Computed values

tetragonal La3Ni2B2N3 in #139 by r2SCAN => lattice constant a 3.759 Å, lattice constant c 19.905 Å; vs observed: a = 3.729 Å (tetragonal)
TiCl4 on amorphous Al2O3 (7.2 F per nm²), molecularly adsorbed at 0.90 per nm² by r2SCAN+rVV10 (remark: partly dissociated, with a bond stretched by over 18%; one small patch, and a learned potential made the glass; the surface is metastable, as it has a lower form; a bond of the surface opens) => deformation energy of the surface 6.00 eV, deformation energy of the adsorbate 2.87 eV, interaction energy of the deformed adsorbate and surface -10.49 eV, nonlocal dispersion term of the adsorption energy -0.48 eV, zero-point energy change on adsorption 0.04 eV, highest harmonic wavenumber of the adsorbate 914 cm-1
Mo(110) with one threefold-site O atom per two top-layer Mo atoms (2×1 periodicity), surface O atom (bonded to 3 Mo, and to Si of the adsorbate; 0.2 Å above the adsorbate-free surface's top heavy atom; one of 2 alike) beside reacted trisilylamine (split into H6NSi3 (on Mo and O) and 3 × H (on Mo)), surface coverage 0.89 nm⁻² by PBEsol ΔSCF on r2SCAN+rVV10 geometries (remark: its lab check passed, but had no case like this; other products may be lower) => core-level O 1s binding energy (from the Fermi level, calibrated to one measured line) 531.82 eV
Si₂Ge-back-bonded Ge dangling bond near the interface of SiO2 with strain-free Si0.5Ge0.5(001), located in Si0.5Ge0.5, interface 1 at a distance of 0.9 Å by HSE06 (remark: one site in one model; one charge is only metastable; this method failed its lab check on Si and SiC) => vertical level above valence band of Si0.5Ge0.5 (charge +1 to 0) -0.05 eV, relaxation energy after the vertical transition (charge +1 to 0) 0.36 eV, mass-weighted displacement ΔQ between the charge states (+1/0) 3.5 amu^½ Å
fluorite CaF2, V_{F}, ground-state structure at each charge state q by DD-r2SCAN (remark: not checked against measurements) => relaxation volume (charge 0) 1.3 Å³
gaseous AlMe(OSiH3), name: methyl(siloxo)aluminium by binary-encounter-Bethe (BEB) theory on Hartree-Fock orbitals with an ωB97M-V threshold (remark: not checked against measurements) => total electron-impact ionization cross section at 8 eV 0.130 Å², total electron-impact ionization cross section at 10 eV 0.534 Å², total electron-impact ionization cross section at 12 eV 0.892 Å², total electron-impact ionization cross section at 15 eV 2.05 Å², total electron-impact ionization cross section at 20 eV 4.73 Å², total electron-impact ionization cross section at 30 eV 8.36 Å²
gas-phase TaHCl fragmenting into TaCl and atomic hydrogen by ωB97M-V//ωB97X-D3(BJ) (remark: not checked against measurements; includes a large, rough spin-orbit shift; a ground state's spin is unsure) => bond dissociation energy at 0 K 2.77 eV
substitutional S at the Ir site 0.8 Å below the Si-terminated IrSi(011) surface, axis convention b < a < c, S relaxes away from the substitutional site by rev-vdW-DF2 (remark: this method missed its lab check on pure metals; reference state: a whole plane shifted sideways, so it may depend on the slab's size) => segregation energy (from the like site 3.5 Å deep, negative if this site is favored) -1.66 eV
bare (0001)-oriented cobalt surface, Cl atom (bonded to Hf, and to 2 Co of the surface; one of 2 alike) of intact adsorbed HfCl4, surface coverage 1.19 nm⁻² by PBEsol ΔSCF on r2SCAN+rVV10 geometries (remark: not checked against measurements) => core-level Cl 2p3/2 binding-energy shift (relative to Cl bonded to Hf in gaseous HfCl4, after adding the adsorbate-free surface's work function) -2.11 eV
amorphous SiO2 with 4.1 OH per nm², reaction [CHO2]* + Hf(NMe2)4 → NMe2* + [CHO2]Hf(NMe2)3 (Hf(NMe2)4 = tetrakis(dimethylamido)hafnium) at a full inhibitor layer of HCOOH (bound by HCOOH + OH* → CHO2* + H2O; 4.1 per nm²), less one molecule per cell,, 1.45 nm² cell, gas at 10 Pa by transition-state theory on rev-vdW-DF2//r2SCAN+rVV10 (remark: not checked against measurements; a higher saddle may lie on the way; one patch of a glass that a learned potential made; the slab has a lower form; with estimated vibrations) => log10 of the net rate per site in s⁻¹, ignoring competing reactions (150 °C) -8.0, log10 of the net rate per site in s⁻¹, ignoring competing reactions (250 °C) -7.5, log10 of the net rate per site in s⁻¹, ignoring competing reactions (350 °C) -7.1
a single W adatom on one layer of pseudomorphic W on Ru(0001) by transition-state theory on RPBE with r2SCAN+rVV10's prefactor (remark: not checked against measurements; the added element's arrangement is assumed) => rate per path of hopping in the easiest direction (25 °C) 1.4e+08 s⁻¹, rate per path of hopping in the easiest direction (100 °C) 9.9e+08 s⁻¹, rate per path of hopping in the easiest direction (250 °C) 9.4e+09 s⁻¹, rate per path of hopping in the easiest direction (400 °C) 3.2e+10 s⁻¹
Ga-P bond-breaking step in wet etching of GaP (modeled by the Ga(OH)2(H2O)-PH2 cluster) by liquid water, neat H₂O, hydrolytic route, 4 added explicit H₂O by LC-ωPBE-D3(BJ)/SMD//B3LYP-D4 (remark: this method missed its lab check; the metal has fewer neighbors than in many solids, so may react far more easily than its film; the metal may hold too few waters; ωB97M-V's barriers on metals are below measured ones) => Gibbs energy barrier at 25 °C (largest rise from the reactants or any minimum reached first) 60.3 kJ/mol, log10 of the Eyring rate per bond in s⁻¹ (25 °C, in pure water) 2.2
F_O in amorphous In-Ga-Zn-O (In:Ga:Zn = 3:2:1), site: O, original bonds: O–Ga 1.86 Å, O–Ga 1.95 Å, O–In 2.15 Å by DD-PBE0 (remark: a learned potential made the glass; not checked against measurements; one site in one model; includes a lasting rearrangement of the glass) => reaction energy of filling the O vacancy (negative if favourable) (from ½F2, charge 0 when empty and +1 when filled, Fermi level at the conduction band minimum) -4.82 eV, reaction energy of filling the O vacancy (negative if favourable) (from ½F2, charge +2 when empty and +1 when filled, Fermi level at the conduction band minimum) -4.87 eV
bare (111)-oriented iridium surface, O atom (bonded to 3 Ir of the surface) of reacted RuO4 (split into O3Ru (on Ir) and O (on Ir)), surface coverage 0.98 nm⁻² by r2SCAN on r2SCAN+rVV10 geometries (remark: other products may be lower) => Bader charge of O (ground state) -0.79 e, Bader charge of O (with the core hole, counting its charge) -0.63 e, adsorbate's gain of Bader electrons with the core hole (which overstates the charge transfer) 0.88
reaction NiCp(NO)* → Ni(Cp)* + NO* on Si-terminated NiSi2(111) by r2SCAN+rVV10//rev-vdW-DF2 (remark: the same calculation in rev-vdW-DF2 missed its lab check) => activation barrier from the adsorbed reactant 0.51 eV, energy of the transition state relative to the gas-phase reactant -1.33 eV
gas-phase dissociative ionization e⁻ + Mg(OH)(OtBu) → Mg(OtBu)⁺ (rearranged) + OH + 2 e⁻ by PBE0-D3(BJ)//ωB97X-D3(BJ) (remark: not checked against measurements) => thermochemical threshold energy at 0 K 11.49 eV